Computed values

## α-cristobalite SiO2(101) with 4.9 single silanols per nm², reaction O-WF5* + H2Se → O-WF4(SeH)* + HF (co-reactant's ligand exchange; following O-H* + WF6 → O-WF5* + HF; the grafted W is bonded to one O of the surface), 1.63 nm² cell
r2SCAN+rVV10 results
product bond length r(W–Se) for the newly formed bond: 2.52 angstrom
product bond length r(H–O) for the newly formed bond: 0.97 angstrom